Task: estimate the r²SCAN result for a (100)-oriented surface of Sn2AgCs (Fd-3m).
Answer: surface energy 0.29 J/m2

Q: What does r²SCAN give for the (11-20) surface of U4Co3Ni (R3m)?
A: The surface energy is 1.99 J/m2.

Task: estimate the r²SCAN result for a (10-10)-oriented surface of MnGe (manganese monogermanide) (P6/mmm).
Answer: surface energy 1.36 J/m2

Q: What does r²SCAN give for a (10-14)-oriented surface of NbMg2N3 (R3c)?
A: The surface energy is 1.44 J/m2.

Q: What does r²SCAN give for a (101)-oriented surface of Fe4TiSi3 (P4/mmm) (spin polarisation off) (remark: may be polar)?
A: The surface energy is 3.03 J/m2.

Task: estimate the r2SCAN+rVV10 result for a (110)-oriented surface of AlSbO4 (aluminum antimonate) (P-421m).
Answer: surface energy 1.61 J/m2

Q: What does r²SCAN give for the (301) surface of TiO2 (I-42d)?
A: The surface energy is 1.11 J/m2.
In the lab, TiO2 (rutile, P42/mnm) shows a mean surface energy of 2.2 J/m² (calorimetry).

Q: What does r²SCAN give for the (11-20) surface of ZrNb2Fe4Co (R3m)?
A: The surface energy is 2.53 J/m2.

Q: What does r²SCAN give for a (001)-oriented surface of Ga2PtPd3Sc2 (Pmc21)?
A: The surface energy is 1.39 J/m2.

Task: estimate the PBEsol result for the (111) surface of MnFe2B (Pnma).
Answer: surface energy 3.31 J/m2

Task: estimate the r²SCAN result for a (100)-oriented surface of Tc3Pb2O8 (P2/m) (remark: may be polar).
Answer: surface energy 0.97 J/m2

Q: What does r²SCAN give for a (001)-oriented surface of LiAlSe2O8 (C2) (remark: may be polar)?
A: The surface energy is 0.94 J/m2.